Simulation summary

According to optB88-vdW, HfTaSe₂Te₂ [C2/m, no. 12] (remark: doubtful: it includes the strain energy of another functional's geometry) has a formation energy per atom of -0.81 eV/atom.

At the HSE06 level, the (110) surface plane of ScHfCo₂ [P4/mmm, no. 123] (d_slab = 4.4 Å) (remark: doubtful) shows a vacuum work function of 4.03 eV.

According to HSE06, CaYO₂Cl [C2/m, no. 12] has a calculated bandgap energy of 5.55 eV.

According to HISS, the (100) surface plane of Tl₂MnSiSe₄ [I-42m, no. 121] (d_slab = 11.9 Å) (remark: not the ground state) has a magnetic moment per atom of 0.62 μ_B/atom.

According to r2SCAN, LaAg₂Zn₂ [I4/mmm, no. 139] has an electronic density of states near the Fermi level (within about 0.2 eV) of 0.705 states/eV per atom.

At the HSE12s level, the (010) surface of Fe2GeO5 [Cmcm] (9.8 Å film) (remark: doubtful) shows an electron affinity of 5.63 eV.

At the PET-OMat-S (machine-learned potential) level, Pd8AgZn2 [Immm] shows a bulk modulus B_0 of 135 GPa.

At the PET-MAD-S 1.6 (machine-learned potential) level, a neutral Ga vacancy in Ba8ZnGa2 [P-1] (33-atom cell, from the pure elements) shows a formation energy E_f of 1.69 eV.

At the r²SCAN-L level, Rb₂NaIrCl₆ [P-3m1, no. 164] shows a m_e* of 1.48 mₑ.

According to r2SCAN, the (010) surface plane of HfIrAl₂ [Cmcm, no. 63] (d_slab = 9.6 Å) has a vacuum work function of 3.57 eV.

At the r²SCAN+D3(BJ) level, a neutral La vacancy in La2AlSi2 [P4/mbm] (30-atom cell, from the pure elements) (remark: doubtful: it includes the strain energy of another functional's geometry) shows a formation energy E_f of 3.62 eV.

At the r2SCAN level, Sc5Co4Sn [P4/mmm] (remark: doubtful: it relaxed to a cell whose proportions differ from the given one's by over 8%) shows a magnetic moment per atom of 0.17 μ_B/atom.

According to rVV10, ZrSnS₃Se [Pmn2₁, no. 31] has a Hill-averaged shear modulus G_H of 16.67 GPa, an isotropic Young's modulus in the Voigt–Reuss–Hill (VRH) scheme of 43.25 GPa and a Hill-averaged Poisson ratio of 0.297.

At the PBEsol+D3(BJ)-ATM level, the (100) surface of Au8Sn [I4/mmm] (8.8 Å film) shows a γ_surf of 1.62 J/m2.

According to r2SCAN, the (100) surface plane of Co₂Pt₂Ni₇ [C2/m, no. 12] (d_slab = 11.4 Å) has an electronic density of states near the Fermi level (within about 0.2 eV) of 0.971 states/eV per atom, a spin polarisation near the Fermi level of -71.58 % and a maximum atom-resolved spin moment of 2.169 Bohr magnetons.

At the BEEF-vdW level, the (101) surface plane of Tl₂WBr₆ [I4/m, no. 87] (d_slab = 17.6 Å) shows an electronic density of states near the Fermi level (within about 0.2 eV) of 1.264 states/eV per atom.